Simulation summary

Crystal & Case & Method & Remark & Result \\
\hline
a-SiO$_{2}$ with a surface OH coverage of 4.1 per nm² & reaction Ru(acac)2(CO)2 → Ru(acac)2(CO)* + CO (Ru(acac)2(CO)2 = bis(acetylacetonato)dicarbonylruthenium) at a full inhibitor layer of bis(dimethylamino)dimethylsilane (bound by SiMe2(NMe2)2 + H* → SiC4H12N* + C2H7N; 2.1 per nm²), less one molecule per cell,, 1.45 nm² cell, gas at 10 Pa & transition-state theory on r2SCAN+rVV10 & not checked against measurements; an unconfirmed saddle; one patch of a glass that a learned potential made; the reference layer relaxed to a lower form; the slab has a lower form; with estimated vibrations & log10 of the net rate per site in s⁻¹, ignoring competing reactions (150 °C) -21.0; log10 of the net rate per site in s⁻¹, ignoring competing reactions (250 °C) -17.7; log10 of the net rate per site in s⁻¹, ignoring competing reactions (350 °C) -15.5 \\
amorphous Ta2O5 with 4.7 OH per nm² & reaction O-H* + Hf(NMe2)4 → O-Hf(NMe2)3* + HNMe2 (Hf(NMe2)4 = tetrakis(dimethylamido)hafnium) at a full inhibitor layer of trimethoxy(propyl)silane (bound by Si(nPr)(OMe)3 + H* → SiC5H13O2* + CH4O; 1.6 per nm²), less one molecule per cell,, 1.27 nm² cell, gas at 10 Pa & transition-state theory on r2SCAN+rVV10 & not checked against measurements; a higher saddle may lie on the way; an unconfirmed saddle; one patch of a glass that a learned potential made; the slab has a lower form; with estimated vibrations & log10 of the net rate per site in s⁻¹, ignoring competing reactions (150 °C) 4.1; log10 of the net rate per site in s⁻¹, ignoring competing reactions (250 °C) 3.4; log10 of the net rate per site in s⁻¹, ignoring competing reactions (350 °C) 1.9 \\
bare W(110) & reaction [CH3O3S]* + HfCl4 → Cl* + [CH3O3S]HfCl3* at a full inhibitor layer of methanesulfonic acid (bound by MeSO3H → CH3SO3* + ½ H2; 6.1 per nm²), less one molecule per cell,, 1.48 nm² cell, gas at 10 Pa & transition-state theory on optB88-vdW//r2SCAN+rVV10 & not checked against measurements; an unconfirmed saddle; the product can fall back, so it assumes a further step that takes 1 s; with estimated vibrations & log10 of the net rate per site in s⁻¹, ignoring competing reactions (150 °C) -7.2; log10 of the net rate per site in s⁻¹, ignoring competing reactions (250 °C) -8.0; log10 of the net rate per site in s⁻¹, ignoring competing reactions (350 °C) -8.9 \\
hydroxylated m-ZrO$_{2}$($\bar{1}$11) with 4.5 bridging OH/nm² & reaction HfCp2Cl2 → Hf(C5H5)2Cl* + Cl* (HfCp2Cl2 = dichlorobis(cyclopentadienyl)hafnium), 1.33 nm² cell, gas at 10 Pa & transition-state theory on rev-vdW-DF2//r2SCAN+rVV10 & this method missed its lab check on sticking probabilities; includes a rearrangement of the surface; the product can fall back, so it assumes a further step that takes 1 s & log10 of the net rate per site in s⁻¹, ignoring competing reactions (150 °C) 2.9; log10 of the net rate per site in s⁻¹, ignoring competing reactions (250 °C) 0.1; log10 of the net rate per site in s⁻¹, ignoring competing reactions (350 °C) -2.2; log10 of the net rate per site in s⁻¹, ignoring competing reactions (450 °C) -4.0 \\
amorphous HfO2 with 6.7 OH per nm² & reaction O-H* + MoO2Br2 → O-MoO2Br* + HBr, 1.19 nm² cell, gas at 10 Pa & transition-state theory on HSE06-D3(BJ)//r2SCAN+rVV10 & r2SCAN+rVV10 missed its lab check on sticking probabilities; one patch of a glass that a learned potential made; with estimated vibrations & log10 of the net rate per site in s⁻¹, ignoring competing reactions (150 °C) 3.9; log10 of the net rate per site in s⁻¹, ignoring competing reactions (250 °C) 4.1; log10 of the net rate per site in s⁻¹, ignoring competing reactions (350 °C) 4.1; log10 of the net rate per site in s⁻¹, ignoring competing reactions (450 °C) 4.1 \\
clean (111) facet of Cu & reaction CH3S* + H2 → MeSH + H* at a full inhibitor layer of methanethiol (bound by MeSH → CH3S* + ½ H2; 6.1 per nm²), 1.48 nm² cell, gas at 10 Pa & transition-state theory on rev-vdW-DF2//r2SCAN+rVV10 & r2SCAN+rVV10 missed its lab check on layers' densities and losses; a higher saddle may lie on the way & log10 of the net rate per site in s⁻¹, ignoring competing reactions (150 °C) -8.4; log10 of the net rate per site in s⁻¹, ignoring competing reactions (250 °C) -6.3; log10 of the net rate per site in s⁻¹, ignoring competing reactions (350 °C) -4.8; log10 of the net rate per site in s⁻¹, ignoring competing reactions (450 °C) -3.8 \\
model native oxide of Mo: a-MoO$_{3}$, 4.1 OH nm⁻² & reaction MoO2Cl2 → MoO2Cl* + Cl*, 1.46 nm² cell, gas at 10 Pa & transition-state theory on r2SCAN+rVV10 & this method missed its lab check on sticking probabilities; a lower path may exist; from a constrained structure, not a true saddle; one patch of a glass that a learned potential made; the product can fall back, so it assumes a further step that takes 1 s; the product isn't quite the equation's; with estimated vibrations & log10 of the net rate per site in s⁻¹, ignoring competing reactions (150 °C) -7.4; log10 of the net rate per site in s⁻¹, ignoring competing reactions (250 °C) -8.6; log10 of the net rate per site in s⁻¹, ignoring competing reactions (350 °C) -9.4; log10 of the net rate per site in s⁻¹, ignoring competing reactions (450 °C) -9.9 \\
silicon (100) surface, 2×1 dimer reconstruction, with one hydrogen atom on each dimer atom & reaction Si-H* + B2H6 → Si-B2H5* + H2, 1.18 nm² cell, gas at 10 Pa & transition-state theory on HSE06-D3(BJ)//r2SCAN+rVV10 & r2SCAN+rVV10 missed its lab check on sticking probabilities; a lower path may exist; other bonds change too & log10 of the net rate per site in s⁻¹, ignoring competing reactions (150 °C) -11.4; log10 of the net rate per site in s⁻¹, ignoring competing reactions (250 °C) -8.8; log10 of the net rate per site in s⁻¹, ignoring competing reactions (350 °C) -7.0; log10 of the net rate per site in s⁻¹, ignoring competing reactions (450 °C) -5.6 \\